First-principles data

At the DFT-r2SCAN level, tetragonal Au3BaSb (space group P4/nmm) shows a modulus of rigidity of 21 GPa and an elastic modulus of 57 GPa.
According to DFT-r2SCAN, monoclinic O8Si2V3 (space group P21/c) has a modulus of rigidity of 69 GPa and an elastic modulus of 177 GPa.
According to DFT-r2SCAN, monoclinic Al2As3Ga (space group Cc) has a modulus of rigidity of 46 GPa and an elastic modulus of 114 GPa.
At the DFT-r2SCAN level, monoclinic BLiO3Zn (space group Cc) shows a modulus of rigidity of 44 GPa and an elastic modulus of 114 GPa.
At the DFT-r2SCAN level, triclinic B4O11Sc2Sr2 (space group P-1) shows a modulus of rigidity of 53 GPa and an elastic modulus of 137 GPa.
At the r²SCAN+rVV10 level, As2S5 (space group Fdd2) shows a modulus of rigidity of 7 GPa and an elastic modulus of 17 GPa.
At the DFT-r2SCAN level, trigonal BaMgO8Si2Sr2 (space group P-3m1) shows a modulus of rigidity of 70 GPa and an elastic modulus of 173 GPa.
At the DFT-r2SCAN level, rhombohedral CdIn4SSb4 (space group R3m) shows a modulus of rigidity of 21 GPa and an elastic modulus of 55 GPa.
At the DFT-PBEsol level, orthorhombic AuSY2 (space group Cmcm) shows a modulus of rigidity of 38 GPa and an elastic modulus of 99.9 GPa.
According to DFT-r2SCAN, WRu5Si4 (space group P4/mmm) has a modulus of rigidity of 126 GPa and an elastic modulus of 331 GPa.
According to r²SCAN+rVV10, rhombohedral GaNiSr2 (space group R3m) has a modulus of rigidity of 6 GPa and an elastic modulus of 18 GPa.
At the DFT-r2SCAN level, tetragonal Al2MgN4Si (space group I-42m) shows a modulus of rigidity of 120.5 GPa and an elastic modulus of 301 GPa.
At the DFT-r2SCAN level, tetragonal Mn2PbRh (space group I-4m2) shows a modulus of rigidity of 44 GPa and an elastic modulus of 117 GPa.
At the r²SCAN+rVV10 level, CoC4H2O4·3H2O (space group Cc) shows a modulus of rigidity of 16 GPa and an elastic modulus of 40 GPa.
According to DFT-r2SCAN, orthorhombic BeOsW (space group Pnma) has a modulus of rigidity of 90 GPa and an elastic modulus of 244 GPa.
According to DFT-r2SCAN, C14 Al2Zr has a modulus of rigidity of 99.3 GPa and an elastic modulus of 234 GPa.
At the DFT-r2SCAN level, Ba2InSbO6 (space group Fm-3m) shows a modulus of rigidity of 90 GPa and an elastic modulus of 225 GPa.
According to DFT-r2SCAN, monoclinic Co2NiS4 (space group C2/m) has a modulus of rigidity of 59 GPa and an elastic modulus of 146 GPa.
At the r²SCAN+rVV10 level, stannite BeCu2S4Sn shows a modulus of rigidity of 37 GPa and an elastic modulus of 97 GPa.
According to r²SCAN+U, orthorhombic CsF6FeMg (space group Imma) has a modulus of rigidity of 35 GPa and an elastic modulus of 88 GPa.
According to DFT-PBEsol, TiSi2-type Ge2Ti has a modulus of rigidity of 94 GPa and an elastic modulus of 225 GPa.
At the r²SCAN+rVV10 level, orthorhombic ordered Mg0.75Zn0.25S (space group Pmn21) shows a modulus of rigidity of 23 GPa and an elastic modulus of 61 GPa.
At the DFT-r2SCAN level, KLi2As (space group Pmmn) shows a modulus of rigidity of 14 GPa and an elastic modulus of 35 GPa.
According to r²SCAN+rVV10, La4AsTe3 (space group Cmmm) has a modulus of rigidity of 32 GPa and an elastic modulus of 82.2 GPa.
According to DFT-r2SCAN, K2S3O6 (space group Pnma) has a modulus of rigidity of 9 GPa and an elastic modulus of 22 GPa.
At the r²SCAN+rVV10 level, orthorhombic C2CaO6Sr (space group Pmc21) shows a modulus of rigidity of 30 GPa and an elastic modulus of 80 GPa.
At the DFT-r2SCAN level, orthorhombic GaNd2Te (space group Cmcm) shows a modulus of rigidity of 36.4 GPa and an elastic modulus of 91 GPa.
According to r²SCAN+rVV10, trigonal Ca2Cl6Sn (space group P-31m) has a modulus of rigidity of 12 GPa and an elastic modulus of 32 GPa.
According to DFT-r2SCAN, monoclinic Al6B4Cu2O17 (space group Cm) has a modulus of rigidity of 79 GPa and an elastic modulus of 199 GPa.
At the r²SCAN+rVV10 level, tetragonal BiIn3Te2 (space group I4/mmm) shows a modulus of rigidity of 23 GPa and an elastic modulus of 60 GPa.
According to DFT-r2SCAN, hexagonal BGe3V5 (space group P63/mcm) has a modulus of rigidity of 128 GPa and an elastic modulus of 292 GPa.
According to DFT-r2SCAN, orthorhombic AlLiO2 (space group Pna21) has a modulus of rigidity of 63 GPa and an elastic modulus of 156 GPa.